First-principles data

formula  space group  system  method  remark  result
BiInTe  P3̄m1  temperature: 300  Boltzmann equation in the hybrid HSE06+D3  without scattering by electrons  average lattice thermal conductivity at room temperature (HSE06) 2.65 W m-1 K-1; smallest principal value of the HSE06 BTE lattice thermal conductivity tensor at room temperature 1.25 W m-1 K-1; anisotropy factor κ_lat(max)/κ_lat(min) at room temperature from the BTE with the HSE06 hybrid functional 2.67
AgMgInSe₃  Cm  -  r²SCAN  -  atomic volume 27.4 Å3/atom
Ti₄ZnIn₃  P4/mmm  -  r²SCAN  -  r.m.s. velocity on the Fermi surface 4.27 10⁵ m/s; plasma frequency for light polarized along a 4.13 eV; plasma energy along the b direction 4.13 eV; c-axis plasma frequency 1.47 eV
LuZnGaO4  R3m  -  r2SCAN0  -  ε∞ 3.51; lowest optical phonon frequency ω_opt(Γ) 89 1/cm; maximum zone-center phonon frequency with LO-TO splitting 723 1/cm